Calculated properties

Formula; Space group; System; Method; Result
Cd2Sn2P3Sb; C2; -; r2SCAN-L; volume per atom 27.8 Å³ per atom
Cd2Zn2SSe3; No. 38; selenium-site bismuth (Bi_Se) (site 2 of 2), 1 of 12 replaced; r2SCAN; "unit-cell parameter a 4.044 Å; b-axis length 8.338 Å; c-axis length 11.96 Å; avg. dopant–NN distance (4 neighbors) 2.743 Å; change in cell volume per atom 1.733 %"